r2SCAN predicts that an O$_{\mathrm{N}}$ center (site 3 of 3) in rhombohedral CrTi$_{4}$N$_{5}$ (R-3m, No. 166) (20% O) has a density of states within about 0.4 eV of the Fermi level of 0.368 states/eV per atom, a spin polarisation near the Fermi level of 0.56 %, a net spin moment of the cell of 2.963 μB and a largest spin moment on one atom of 2.499 μB. optB88-vdW gives an Ag$_{\mathrm{Pd}}^{0}$ center in cubic AgPd$_{2}$Se$_{4}$ (Fd-3m, No. 227) (56-atom cell) a density of states within about 0.4 eV of the Fermi level of 0.497 states/eV per atom.